Simulation summary

a Si dangling bond (backed by three C) near the interface of nitrided SiO2 on the polar faces of 4H-SiC, 0.7 Å into the 4H-SiC from interface 1, the Si face, (0001), of 4H-SiC against nitrided SiO2, total charge 0, reaction: Si-H + H2O → Si-OH + H2 | DFT (r2SCAN) (remark: one path at one site in one model; not checked against measurements) | ΔEIS relative to a lone neutral passivated DB and H2O gas 0.25 eV | ΔETS relative to a lone neutral passivated DB and H2O gas 1.62 eV | relative energy of the final state (zero = neutral passivated site alone + H2O gas) -1.02 eV
Si DB backed by three O atoms near the Si0.75Ge0.25(001)/SiO2 interface, Si0.75Ge0.25 strained to Si, 3.6 Å into the amorphous SiO2 from interface 2, total charge 0, reaction: Si-Cl + H2O → Si-OH + HCl | DFT (r2SCAN) (remark: one path at one site in one model; the reactants have a lower arrangement; not checked against measurements) | ΔEIS relative to a lone neutral passivated DB and H2O gas -0.14 eV